First-principles data

tetragonal Al₈Ga₃InY₄ in I4/mmm; MACE-MPA-0 (machine-learned potential); shear sound speed (polycrystalline): 3.221 km/s; Debye temperature from elastic constants: 391.0 K
α-lead dioxide, Lu at the Pb position, 1-in-16 replacement; vdW-DF-cx (remark: doubtful: differences from other cells or methods may come from unequal k-meshes, smearings or other settings); cell spin magnetic moment: 0.173 Bohr magnetons; max. atomic spin moment m_s: 0.035 Bohr magnetons
monoclinic CuI₂O₆ in P2₁/m; HSE06+D3(BJ); calculated gap between the highest occupied and lowest unoccupied levels: 3.473 eV; max. atomic spin moment m_s: 0.781 Bohr magnetons
orthorhombic In₄Au₈Zr₇Hf in Amm2; DFT (PBEsol); calculated bandgap: 0.00 eV
(110) cubic InPtMg surface in F-43m, 11.1 Å slab; r2SCAN meta-GGA; mean nearest-neighbour (NN) spacing: 2.684 Å; extent of the slab's atomic coordinates along the surface normal: 8.988 Å; shortest interatomic distance d_min: 2.646 Å
rhombohedral TlKO₂ in R-3m, Cd at the Tl position, 1-in-13 replacement; MACE-MPA-0 (machine-learned potential); energy of substitution: -0.21 eV
PtCo₄Fe, film with its surfaces parallel to the (10-10) planes, around 10 angstroms thick, outermost cobalt swapped out for manganese; DFT (PBEsol); mean nearest-neighbour (NN) spacing: 2.387 Å; thickness d from the bottommost to the topmost atom: 9.345 Å; d_NN between a substituted site and the rest of the film: 2.373 Å
Zn4SbPN6 in Cm; r2SCAN meta-GGA (remark: doubtful: it includes the strain energy of another functional's geometry); heat of formation: -0.24 eV per atom